Computed values

r2SCAN+rVV10 gives SrWO4(001)/TiO2(112) (I4_1/amd) a work of separation per unit area of 1.31 J m-2, a shortest film–substrate distance of 2.19 Å and an interfacial dipole of -1.26 eV.
r2SCAN+rVV10 gives ZnSe(110)/WSe2(0001) a work of separation per unit area of 0.241 J m-2, a shortest film–substrate distance of 3.52 Å and an interfacial dipole of 0.0690 eV.
PBEsol gives B8 C4 Mo4 Sc1 Ti3 V4 in Amm2 a magnetic moment of 0.00 μ_B/atom.
r2SCAN+rVV10 with HSE06 band edges gives BaS(100) covered by LaAsTe(101) a ΔEv (LaAsTe relative to BaS) of 1.56 eV and a ΔEc (LaAsTe relative to BaS) of -1.05 eV.
r2SCAN+rVV10 predicts that TiN(100)/V(100) has a work of separation per unit area of 4.77 J m-2, a shortest film–substrate distance of 1.95 Å and a contact potential difference Φ(TiN) − Φ(V) of -1.06 eV.
r2SCAN+rVV10 predicts that F-43m BN(110) on Fd-3m C(100), fit 4 has a shortest film–substrate distance of 1.35 Å.
r2SCAN with HSE06 band edges gives the interface between ZrC and GaP(110) (remark: this method failed a lab check: a barrier's change between two contacts on one III–V crystal; this method failed a lab check: a barrier's change between two nitrides or other such compounds on Si or Ge) an Ec − EF at the interface of 1.23 eV and an EF − Ev at the interface of 1.00 eV.
r2SCAN+rVV10 gives BaF2(110)/SiB3(100), fit 2 a work of separation per unit area of 1.26 J m-2, a shortest film–substrate distance of 1.45 Å and an interfacial dipole of -3.49 eV.
r2SCAN+rVV10 gives Cr3C2(001)/cubic C(110), fit 2 (remark: this method failed a lab check: work of separation) a work of separation per unit area of 5.25 J m-2.
r2SCAN gives the interface between Y3Si5 and InGaAs2(110) an interfacial energy per unit area (γ_int) of -0.0504 J m-2.
HSE06 + SOC predicts that a Hg0.6875Cd0.3125Te/Hg0.3125Zn0.5625Cd0.125Te heterostructure, (001) orientation, at the in-plane lattice constant of CdTe has a ΔEc (Hg0.3125Zn0.5625Cd0.125Te relative to Hg0.6875Cd0.3125Te) of 0.596 eV, a ΔEv (Hg0.6875Cd0.3125Te relative to Hg0.3125Zn0.5625Cd0.125Te) of 0.0657 eV, a computed Eg(Hg0.6875Cd0.3125Te) of 0.105 eV and a computed Eg(Hg0.3125Zn0.5625Cd0.125Te) of 0.767 eV.
r2SCAN+rVV10 with HSE06 band edges predicts that the MgF2(110) (rutile structure)/V(110) interface has an Ec − EF at the interface of 2.57 eV.
HSE06 + SOC predicts that a ZnO/Cd0.1875Zn0.8125O heterostructure, (10−10) orientation, at the in-plane lattice constant of Cd0.25Zn0.75O has a ΔEc (Cd0.1875Zn0.8125O relative to ZnO) of -0.322 eV, a computed Eg(ZnO) of 2.32 eV and a computed Eg(Cd0.1875Zn0.8125O) of 1.94 eV.
r2SCAN+rVV10 gives Co2FeAl(110)/SrHfO3(001), fit 2 a shortest film–substrate distance of 1.91 Å and an interfacial dipole of 1.57 eV.
r2SCAN+rVV10 with HSE06 band edges predicts that NdPO4(010) covered by Cu(111), fit 2 (remark: this method failed a lab check: a barrier's change between two metals on one substrate; 4f levels left out) has an Ec − EF at the interface of 3.43 eV and an EF − Ev at the interface of 4.08 eV.
r2SCAN+rVV10 predicts that Fm-3m PbF2(111) on P63/mmc WSe2(0001) has a work of separation per unit area of 0.300 J m-2, a shortest film–substrate distance of 3.24 Å and an interfacial dipole of 0.0753 eV.